Formula; Symmetry; System; Method; Density ρ [g/cm^3]; ⟨d_NN⟩ [angstrom]; Lattice parameter along the a axis [angstrom]; Lattice constant c [angstrom]
RbKH2I4; I422; I422 atomic arrangement with 33% mixed pairs; DFT-HSE06; 3.478; 2.378; 8.156; 27.31